2H-tungsten disulfide in P6₃/mmc, hexagonal, N(S)–Ta(W) center, 2H polytype, at the measured lattice, charge 0, Cs symmetry, local vibrational mode: the 2nd highest of 4, mainly a stretch of Ta-N / r²SCAN / share of the mode's kinetic energy (on the defect's N) 0.94 / share of the mode's kinetic energy (on a Ta 2.03 Å from the defect's N) 0.03 / angle of the motion from the c axis (for the defect's N) 55 degrees
Rh(100): cyclo[CCH(O)CH₂CH₂CHCHCH₂CH₂]* → cyclo[CCH(O)CH₂CH₂CCHCH₂CH₂]* + H* / rev-vdW-DF2 / C-H distance in the transition state (breaking bond) 1.57 Å / magnitude of the transition state's imaginary frequency (rigid slab) 773 cm-1 / net Bader charge on the adsorbate in the transition state -0.74 e / zero-point correction to the forward barrier -0.15 eV
the reaction I2* → 2 I* on Si/Ti-terminated Ti5Si3(0001) / RPBE//rev-vdW-DF2 (remark: the program warned about an electronic state; no saddle was found on the path; a reactant or product has no intact minimum) / energy of the proposed path's top relative to the gas-phase reactant -1.94 eV
hydroxyl-terminated monoclinic HfO₂ (1̄11) (terminal OH: 2.3 nm⁻², bridging OH: 2.3 nm⁻², H₂O: 2.3 nm⁻²), S atom (in SH; bonded to H, and to Hf of the surface; accepting 2 H bonds from O) of reacted H2S (split into SH (on Hf) and H (on O)), coverage 0.76 × 10¹⁴ cm⁻² / r2SCAN+rVV10 (remark: other products may be lower) / bond length S-H 1.34 Å / bond length S-Hf (to the surface) 2.67 Å / shortest hydrogen-bond length from H to its acceptor (accepted from O) 2.07 Å / height above the adsorbate-free surface's top heavy atom 0.6 Å
amorphous SiO₂ surface bearing 1.4 free OH groups per square nanometer, etch step (*O)SiF3 + HCl(g) → *OH + SiClF3(g) (HCl breaking the last Si-O back bond; once the site has reacted with 2 HF), initial d(Si-F) = 1.56, 1.57, 1.58 Å and d(Si-O) = 1.59 Å at the reacting Si, 1.59 Å bond broken, cell area 1.45 nm² / HSE06-D3(BJ)//r2SCAN+rVV10 (remark: not checked against measurements; one patch of a glass that a learned potential made; one site of one small amorphous model; the surface is metastable, as it has a lower form) / adsorption energy before reaction (negative if bound) -0.24 eV / reaction energy (from the separated reactants to the separated products) 0.58 eV / reaction energy (from the separated reactants to the separated products, at the best site found) 0.45 eV / reaction energy (from the separated reactants to the adsorbed products, before desorption) 0.14 eV / desorption energy of the gaseous product 0.44 eV
diamond cubic silicon in Fd3̄m, cubic, Sn(Si)–Fᵢ center, overall spin moment 0 μB when the defect charge is +1, 1 μB when it is 0, metastable arrangement when it is +1 / DD-r2SCAN (remark: it has rearranged away from the named sites; one charge is never the lowest (negative U); the pair isn't bound at some charges; such values missed their lab check) / vertical photoionization energy (electron release from charge 0) 0.32 eV / vertical emission energy if radiative (hole capture at charge 0) 0.82 eV
MgO in Fm-3m, Na on Mg's site next to a vacancy of O, charge 0, spin 1/2, about C4v symmetry, nucleus: Mg with 5 O at 2.02 to 2.10 Å, 3.13 Å from the atom with the most spin, mean of 4 alike / HSE / quadrupole coupling eQVzz/h of ²⁵Mg 6.30 MHz / field-gradient asymmetry η 0.37 / net spin on the atom (in its Voronoi cell) 0.123 electrons / net s spin on the atom (in its PAW sphere) 0.005 electrons / net p spin on the atom (in its PAW sphere) 0.007 electrons / net d spin on the atom (in its PAW sphere) 0.003 electrons
cubic Al₄AsSb₃ in P4̄3m, cubic, point defect Rh(Al), ordered alloy / DD-RSH-CAM (remark: spin-orbit coupling matters here, and is left out; less sure for a partly filled d or f shell; a lower state may be missing) / transition level above valence band (+1/0) 0.33 eV / transition level below conduction band (+1/0) 1.14 eV / transition level above valence band (0/-1) 0.83 eV / transition level below conduction band (0/-1) 0.65 eV